crystal & symmetry & functional & result \\
\hline
ScAg2In4 & P4/mmm & r²SCAN & average Sc Bader charge 1.38 e; average Ag Bader charge -0.58 e; average In Bader charge -0.06 e \\
Au2P2S6 & C2/m & r2SCAN+rVV10 & real permittivity ε′ at 633 nm 5.6; Im(ε) at 633 nm 2.7 \\